Calculated properties

Compound & Space group & System & Functional & Remark & Result \\
\hline
interstitial O in amorphous InGaZnO4 (cooled at 270 K/ps) & - & at a site where it rests at charge 0 as a peroxide ion, with O bonded to Ga at 2.05 Å, and O bonded to Zn at 1.98 Å, In at 2.28 Å, In at 2.29 Å & r²SCAN & a learned potential made the glass; not checked against measurements, and a related check on crystals missed; a single hole may be bound too weakly; one site in one model; includes a lasting rearrangement of the glass; a lower form of another sort isn't counted & transition level below conduction band (0/-1) 0.85 eV; transition level below conduction band (-1/-2) 1.10 eV; transition level above valence band (0/-1) 0.56 eV; transition level above valence band (-1/-2) 0.31 eV \\
rutile TiO$_{2}$ supercell (8 formula units) with 2 Sc and 1 Mo substituting for Ti atoms & - & T = 0 K, single domain, strain fixed at the zero-stress geometry, most favorable configuration found, SG Imm2, ideal rutile cell axes, a ≤ b & GGA-PBEsol & the same calculation in r2SCAN+rVV10 missed its lab check; the cell is polar, so this may be a frozen ferroelectric's response; undoped rutile TiO2 comes out much too soft & mean static permittivity 60.5; static permittivity along a 62.7; static permittivity along b 62.7; static permittivity along c 56.1 \\
zinc-blende AlP & F-43m & tin atom occupying a phosphorus lattice site & DD-RSH-CAM & - & distance from the Sn atom to its nearest neighbour, Al (charge +2) 2.59 Å; displacement of the Sn atom from the lattice site (charge +2) 0.23 Å; distance from the Sn atom to its nearest neighbour, Al (charge +1) 2.59 Å; displacement of the Sn atom from the lattice site (charge +1) 0.10 Å \\
Ta & Im-3m & phosphorus in an interstitial position & r²SCAN & - & relaxation volume (216-site supercell) 20.4 Å³; distance from the defect atom to the nearest Ta atom 2.27 Å; Bader charge of the P defect atom -1.76 e \\
TaF$_{5}$ on clean Si(100)-p(2×2) with buckled dimers & - & molecularly adsorbed at 0.85 per nm² & rev-vdW-DF2//r2SCAN+rVV10 & the same calculation in r2SCAN+rVV10 missed its lab check; partly dissociated, with a bond stretched by over 18%; counts from the monomer, though the vapour can be largely dimers & adsorption energy (negative if bound) -1.51 eV \\
bare Co(0001) surface & - & surface Co atom (bonded to 9 Co, and to C and O of the adsorbate; level with the adsorbate-free surface's top heavy atom; one of 3 alike) beside intact adsorbed Mo(CO)6, at a coverage of 1.19/nm² & PBEsol ΔSCF on r2SCAN+rVV10 geometries & its lab check passed, but had no case like this; its calibration, in a metal, may not carry over; at best metastable, as a reacted form is lower; about the mean of a spin-split line & core-level Co 2p3/2 binding energy (from the Fermi level, calibrated to one measured line) 778.27 eV \\
a regular Si-O bond near the interface of Al2O3 on Si(001) & - & 0.0 Å into the Si from interface 1, the upper (001) face of Si against Al2O3, total charge 0, reaction: Si-O + H2 → Si-H + H-O & HSE & one path at one site in one model; not checked against measurements & forward barrier 2.38 eV; reverse barrier 0.63 eV; reaction energy (final less initial state) 1.75 eV \\
diamond-cubic Ge & Fd-3m & Cr on Ge's site, net spin 2 μB at charge 0 and 3 μB at charge -1 & r²SCAN & may be a broken-symmetry spin state & mass-weighted displacement ΔQ between the charge states (0/-1) 3.05 amu^½ Å; largest displacement of an atom between the charge states (0/-1) 0.15 Å \\